Computed values

[r2SCAN+rVV10] C₁₁H₁₅N₅O₆ (#4): N 2p orbital occupancy per atom = 3.2, N 2p-band center vs. VBM (occupied states) = -5.25 eV
[r²SCAN] yttrium gallium telluride Y₁₀Ga₃Te₃ (#189): Fermi-level DOS including spin-orbit effects = 0.59 per eV per atom
[r²SCAN] LaMg2PtGe (I4mm): bare conduction-electron plasma energy Ep = 4.38 eV, unscreened plasma energy (minimum over polarisation directions) = 4.22 eV, lowest bulk plasmon energy = 12.34 eV, negative of the ratio of the real to the imaginary part of the permittivity at 633 nm = 0.25, solar absorptance αs (opaque) = 44 %, fraction of daylight transmitted by a 10-nm-thick film = 26 %
[r²SCAN] strontium palladium rhodium oxide SrPd₃Rh₄O₁₂ (#204): Pd magnetic moment = 0.08 μB, Rh magnetic moment = 0.20 μB, O magnetic moment = 0.07 μB
[r2SCAN+rVV10] tantalum palladium telluride TaPdTe₂ (#14): cell volume per atom = 24.4 Å3/atom
[r²SCAN] SrCaPt8B2 (P6/mmm): bare conduction-electron plasma energy Ep = 4.26 eV, unscreened plasma energy (minimum over polarisation directions) = 3.65 eV, lowest bulk plasmon energy = 13.16 eV, negative of the ratio of the real to the imaginary part of the permittivity at 633 nm = 0.16, solar absorptance αs (opaque) = 40 %, fraction of daylight transmitted by a 10-nm-thick film = 26 %
[r²SCAN] ordered Ba₀.₅Sr₀.₅Ga (#123): closest Sr–Ga contact distance = 3.29 Å, closest Ba–Ga contact distance = 3.63 Å
[r²SCAN] Tc-Ir compound Tc₃Ir (#194): interband part of Im ε(ω) at a photon energy of 3 eV = 41, interband part of Im ε(ω) at a photon energy of 5 eV = 12
[r²SCAN] Y3FeGe3 (C2/m): closest Fe–Ge contact distance = 2.42 Å, Ge–Ge nearest-neighbor distance = 2.71 Å, closest Y–Ge contact distance = 2.93 Å
[r²SCAN] Nb-Mn-Ni compound Nb₂MnNi₃ (#194): magnetic moment per atom = 0.43 μB per atom
[r²SCAN] ytterbium hafnium hydride YbHf₂H₇ (#107): bare conduction-electron plasma energy Ep = 2.94 eV, unscreened plasma energy (minimum over polarisation directions) = 0.37 eV, lowest bulk plasmon energy = 19.23 eV, solar absorptance αs (opaque) = 51 %, fraction of daylight transmitted by a 10-nm-thick film = 39 %, bandwidth of hyperbolic dispersion = 0.05 eV
[r²SCAN] titanium germanide Ti₂Ge (#139): cell volume per atom = 16.3 Å3/atom
[r²SCAN] LaTa2Ir2 (I4/mmm): shear modulus G = 59.3 GPa, tensile modulus = 158 GPa, ν = 0.33, crystal density = 13.8 g cm⁻³, inverse volume compressibility = 158 GPa, universal anisotropy index A^U = 0.14
[r²SCAN] W-Co compound WCo₇ (#187): principal component of the electric field gradient at the tungsten site = -6.45 ×10²¹ V/m², W-site field-gradient asymmetry parameter = 0.00
[r²SCAN] Ca-Ir-Zn compound CaIr₂Zn₉ (#141): R(450 nm) = 59 %, R(550 nm) = 57 %, R(633 nm) = 62 %, R(650 nm) = 64 %
[r²SCAN] potassium silver oxide K₅AgO (#15): formation energy = -0.44 eV/atom